Q: What does HSE06 at r2SCAN's lattice give for the N-vacancy pair (N_{As}–V_{Ga}) in GaAs (defect charge -3, point group C3v)?
A: The mean bond length d_N–Ga from the defect N to its 3 nearest Ga atoms (64-atom host supercell, 1×1×1 k-mesh) is 1.919 Å.